Computed values

Within transition-state theory on rev-vdW-DF2//r2SCAN+rVV10, the reaction O-H* + Ru(tmm)(CO)3 → O-Ru(CO)3(tmm·H)* (Ru(tmm)(CO)3 = tricarbonyl(trimethylenemethane)ruthenium) at a full inhibitor layer of benzoic acid (bound by PhCOOH + OH* → C7H5O2* + H2O; 0.7 per nm²) on amorphous SiO2 with a methylated surface, used as a model of SiOCH, having 2.8 Si-CH3 and 1.4 OH per square nanometer (at a gas pressure of 10 Pa, in a 1.45 nm² simulation cell) (remark: not checked against measurements; one patch of a glass that a learned potential made; the product can fall back, so it assumes a further step that takes 1 s; the slab may have a lower form; with estimated vibrations) is found to have a log10 of the net rate per site in s⁻¹ at 150 °C, for this reaction in the absence of competing ones of -21.1, a log10 of the net rate per site in s⁻¹ at 250 °C, for this reaction in the absence of competing ones of -19.8 and a log10 of the net rate per site in s⁻¹ at 350 °C, for this reaction in the absence of competing ones of -18.8.